InGa7P5As3 (space group Pm, #6), point defect As_P^0 (site 3 of 5), supercell size: 32 atoms, reference: pure elements by HSE (remark: doubtful: it includes the strain energy of another functional's geometry) => E_form 0.05 eV
Cd2SPo (space group I-42d, #122) by r²SCAN => heat of formation -0.55 eV per atom
Nb-Pt-In compound NbPt6In (space group P4/mmm, #123), point defect Ta_Nb, 1 out of 4 by PET-OMat-S (machine-learned potential) => ΔE_sub -0.36 eV
In3Se4 (indium selenide) (space group R-3m, #166) by r2SCAN+D3(BJ) => mean atomic volume 25.2 Å3/atom
Nb-Cr compound Nb5Cr (space group Cmmm, #65), point defect Zr_Nb (site 2 of 3), Zr doping level: 10% by SCAN+rVV10 => D(E) averaged from about 0.4 eV below to about 0.4 eV above EF 1.246 states/eV per atom
Bi3Te2Se (space group P-3m1, #164) by optB88-vdW => computed ε(lowest unoccupied) − ε(highest occupied) 0.000 eV
Ba4SrSn3O12 (barium strontium tin oxide) (space group Im-3m, #229), point defect V_Ba^0, supercell size: 40 atoms, reference: pure elements by GGA-PBEsol => E_form 8.94 eV
Mn-Co-Zn compound MnCoZn2 (space group Pmmm, #47) by SevenNet-0 (machine-learned potential) => mean atomic volume 12.6 Å3/atom
CaCuSi2 (calcium copper silicide) (space group Cmcm, #63) by PET-OMat-S (machine-learned potential) => mean atomic volume 18.5 Å3/atom
CdHg4S2Se3 (space group Imm2, #44), (100) facet, thickness t = 6.4 Å by PET-OMAD-S+D3(BJ) (machine-learned potential) => surface energy γ 0.48 J m⁻²
CsCl-type YRh by r²SCAN => D(E) averaged from about 0.4 eV below to about 0.4 eV above EF 0.458 states/eV per atom, G_VRH 33.76 GPa, VRH Young's modulus 92.42 GPa, elastic constant C11 153.7 GPa, elastic constant C12 98.88 GPa, elastic constant C44 38.80 GPa
IrPtNi2Al4 (space group I4mm), (100) surface, 8.1 Å film by OFR2 => D(E) averaged from about 0.2 eV below to about 0.2 eV above EF 0.391 states/eV per atom